monoclinic Ga2Ge2O7 (space group No. 15) by r²SCAN → modulus of rigidity 55 GPa, Young's modulus 141 GPa
SmOBr (space group P4/nmm) by r²SCAN → modulus of rigidity 24 GPa, Young's modulus 57 GPa
InAsO4 (space group P2/c) by r2SCAN+rVV10 → modulus of rigidity 87 GPa, Young's modulus 227 GPa
trigonal BaSc6Se9 (space group No. 162) by r²SCAN → modulus of rigidity 26 GPa, Young's modulus 66 GPa
rhombohedral Ir4SiTe7 (space group No. 146) by r²SCAN → modulus of rigidity 73 GPa, Young's modulus 184 GPa
Ba4HfO6 (space group R-3c) by GGA-PBEsol → modulus of rigidity 39 GPa, Young's modulus 103 GPa
orthorhombic Sc15Ga5Sn4 (space group No. 63) by r²SCAN → modulus of rigidity 58 GPa, Young's modulus 139 GPa
TmAu2 (space group I4/mmm) by r²SCAN → modulus of rigidity 46 GPa, Young's modulus 123 GPa
AgMnS2 (space group I-42d) by r²SCAN → modulus of rigidity 10 GPa, Young's modulus 29 GPa
LiMg7Sn3VO16 (space group P2) by r²SCAN → modulus of rigidity 67 GPa, Young's modulus 172 GPa
cubic LiFe3Rh4 (space group No. 229) by r²SCAN → modulus of rigidity 97 GPa, Young's modulus 249 GPa
orthorhombic BiFe2O5 (space group No. 55) by r2SCAN+U → modulus of rigidity 64 GPa, Young's modulus 161 GPa
tetragonal TiSnO3 by r2SCAN+rVV10 → modulus of rigidity 45 GPa, Young's modulus 115 GPa
triclinic Sn3(SO4)2(SeO4)4 (space group No. 2) by r2SCAN+rVV10 → modulus of rigidity 29 GPa, Young's modulus 67 GPa
cubic Rb17Na6InAl8F48 (space group No. 225) by r²SCAN → modulus of rigidity 23 GPa, Young's modulus 60 GPa
Rh2ZnGe2 (space group P-3m1) by r²SCAN → modulus of rigidity 38.9 GPa, Young's modulus 108 GPa
orthorhombic MgB4 (space group No. 62) by r2SCAN+rVV10 → modulus of rigidity 119 GPa, Young's modulus 289 GPa
Na2Zn3Sn2S8 (space group P-4) by r²SCAN → modulus of rigidity 12 GPa, Young's modulus 32 GPa
rhombohedral Mo6CuZn3N2 (space group No. 155) by r²SCAN → modulus of rigidity 119 GPa, Young's modulus 307 GPa
monoclinic MnFe3Pd5 (space group No. 5) by r²SCAN → modulus of rigidity 38 GPa, Young's modulus 107 GPa
rhombohedral LuHfN2 (space group No. 166) by GGA-PBEsol → modulus of rigidity 179 GPa, Young's modulus 428 GPa
hexagonal Ta4C3 (space group No. 194) by r²SCAN → modulus of rigidity 181 GPa, Young's modulus 452 GPa
hexagonal CsNi9In2Sn5 (space group No. 187) by r2SCAN+rVV10 → modulus of rigidity 30 GPa, Young's modulus 75 GPa
GdSAt (space group Pmmn) by r2SCAN+rVV10 → modulus of rigidity 13 GPa, Young's modulus 33 GPa
rhombohedral GaSn2TaO6 (space group No. 146) by r²SCAN → modulus of rigidity 22 GPa, Young's modulus 53 GPa
triclinic Sn2(AsO4)(PO4)(OH)2·2H2O (space group No. 1) by r²SCAN → modulus of rigidity 39 GPa, Young's modulus 89 GPa
tetragonal Nd5Zn4I (space group No. 123) by r2SCAN+rVV10 → modulus of rigidity 25 GPa, Young's modulus 64 GPa
triclinic Na8Ti8S31 (space group No. 1) by r2SCAN+rVV10 → modulus of rigidity 17 GPa, Young's modulus 42 GPa
rhombohedral Ca2BiTaO6 (space group No. 146) by r²SCAN → modulus of rigidity 50 GPa, Young's modulus 127 GPa
tetragonal AcVO4 (space group No. 141) by r²SCAN → modulus of rigidity 29 GPa, Young's modulus 79 GPa
tetragonal CsRu2P2 (space group No. 139) by r²SCAN → modulus of rigidity 35 GPa, Young's modulus 87 GPa
orthorhombic LiNi5Sn3 (space group No. 63) by r²SCAN → modulus of rigidity 41 GPa, Young's modulus 113 GPa